Calculated properties

Calculations on MgPd₆As₂ (magnesium palladium arsenide) (C2/m, no. 12) with DFT-r2SCAN yield an interband contribution to ε_2 at 0.5 eV of 82, an interband contribution to ε_2 at 0.75 eV of 62, an interband contribution to ε_2 at 1 eV of 38, an interband contribution to ε_2 at 1.25 eV of 27, an interband contribution to ε_2 at 1.5 eV of 22 and an interband contribution to ε_2 at 2 eV of 15.
With DFT-r2SCAN, we obtain for the 119Sn Mössbauer resonance in intermetallic SrMg₂Zn₂Sn₂ (R-3m, no. 166) a Sn isomer shift relative to CaSnO₃ or SnO₂ of 1.98 mm/s, a Mössbauer quadrupole splitting of tin of 0.44 mm/s, a zz component of the Sn electric-field-gradient tensor in its principal axis system of -5.28 ×10²¹ V/m² and a η of the EFG at Sn of 0.00.
Calculations on Cu₆VWSe₈ (copper vanadium tungsten selenide) (F-43m, no. 216) with DFT-r2SCAN yield an incompressibility of 37 GPa.
With DFT-r2SCAN, we obtain for intermetallic Rh₄PtZn₂Sn (P4/mmm, no. 123) a shortest Rh–Pt bond length of 2.65 Å, a shortest Rh–Zn bond length of 2.65 Å and a shortest Rh–Sn bond length of 2.68 Å.